(100) CdSn4Te5 surface [I4/m], 14.8 Å slab
functional: r2SCAN
density of states within about 0.2 eV of the Fermi level: 0.079 states/eV per atom

Si4CSn2Ge [P-4m2]
functional: rMS-RPBEl
remark: doubtful: it includes the strain energy of another functional's geometry
energy of mixing from Si4CGe3 and Si4CSn3 in the P-4m2 structure: 28.03 meV/atom

ordered SnPtS3.5Te0.5 [Cm], neutral V_S defect (site 1 of 5), cell size N_atoms = 24
functional: GW (G₀W₀@r2SCAN)
calculated widest gap near the Fermi level: 1.095 eV
calculated gap between filled and empty levels: 1.095 eV

(001) NaIn2I3 surface [Immm], 14.3 Å slab
functional: HSE06
surface energy: 0.09 J/m²

Ta5AlSi2 [Fmmm], In substituting for Al, 1 in 4
functional: HSE06
substitution energy: 1.39 eV

Sc4PtZn2Ga [R-3m], Ti substituting for Sc (8-fold site), 1 in 16
functional: r2SCAN
substitution energy: 0.69 eV

ordered Mg0.5Zn0.5Se [P3m1], P_Se defect (next to 1 Mg and 3 Zn), 1 out of 18
functional: PBEsol
substitution energy: 2.31 eV

HfCoSi [Pnma], (001) surface, 3.5 Å film
functional: r2SCAN+rVV10+SOC
density of states within about 0.2 eV of the Fermi level: 0.806 states/eV per atom

Mg2RuSn [P63/mmc], (11-20) surface, 9.1 Å film
functional: r2SCAN+SOC
density of states within about 0.2 eV of the Fermi level: 0.439 states/eV per atom

(100) BaMnP surface [P4/nmm], 3.8 Å slab
functional: HSE06
density of states within about 0.2 eV of the Fermi level: 0.361 states/eV per atom
largest spin moment on one atom: 3.366 μB

(110) SrYAgSSe2 surface [Cmcm], 7.8 Å slab
functional: r2SCAN+rVV10
surface energy: 0.86 J/m²

Zr3GeSi [C2/m], In_Si defect, 1 out of 6
functional: PBEsol
substitution energy: 2.08 eV